Simulation summary

Tb2PtCu in P21/m by DFT-r2SCAN → E_form -0.87 eV per atom
BaPd2As2 in I4/mmm, No. 139 by r2SCAN+rVV10 → E_form -0.87 eV per atom
ScHf2Ga3 (110) in Amm2, No. 38 by DFT-r2SCAN → E_surf 1.61 J m-2
Zn5In2S8 in I-4m2, No. 119 by AMSET without the carriers' screening of phonons (r2SCAN's bands fitted to HSE06's, with spin-orbit coupling) → POP share of the total hole scattering rate at 900 K (pure crystal) 95 %, AMSET peak σS² along the most favorable axis divided by σS² along the least favorable axis at equal p-type doping and 900 K 1.0, maximum p-type power factor along the best axis at 900 K from AMSET 7.0 μW/(cm K²), p-type conductivity at p = 10¹⁹ cm⁻³ and 900 K (AMSET) 3 S/cm, μh (p = 10¹⁹ cm⁻³, 900 K, AMSET) 2 cm2/V·s